Within DFT (PBEsol), In$_{2}$NBr (space group R3m) (at 1 GPa) is found to have a change in cell volume of -3.277 %.
Within AM05, ZrTiMo$_{2}$Si$_{4}$ (space group Pmm2) is found to have a DOS within ~0.2 eV of E$_{F}$ of 0.641 states/eV per atom.
Within DFT-LDA, LaY$_{4}$N$_{5}$ (space group R$\bar{3}$m) (remark: doubtful: it includes the strain energy of another functional's geometry) is found to have an enthalpy of formation of -1.99 eV/atom.
BiScO$_{3}$ (space group R3c) (-0.5% biaxial strain in the (0001) plane) was studied in HSE06 hybrid DFT, where its computed VBM–CBM gap equals 4.21 eV.